Simulation summary

Crystal & Space group & Case & Theory & Result \\
\hline
HLiO & #129 & 2D sheet, 2-layer & PBEsol+D3(BJ) & electron affinity 1.01 eV \\
FePTe3 & #148 & - & rev-vdW-DF2 & energy of formation -0.04 eV per atom \\